unsupported (010) nanosheet comprising 6 cationic layers of orthorhombic Pca21-HfO₂, polar axis c, 2×1 cell, bare, doped with 2 N for O and 1 O vacancy per 53 Å² cell, dopants in the second cation layer at the face with the higher vacuum level before doping; r2SCAN+rVV10 (remark: not checked against measurements; the k-mesh can miss a band edge); ionization energy of the face with the higher pre-doping vacuum level: 7.82 eV; surface ionization energy, face with the lower undoped-film vacuum level: 8.14 eV; electron affinity of the surface that had the higher vacuum level before doping: 3.89 eV; electron affinity on the side that had the lower vacuum level in the undoped film: 4.20 eV; calculated E_g (counting any surface states): 3.94 eV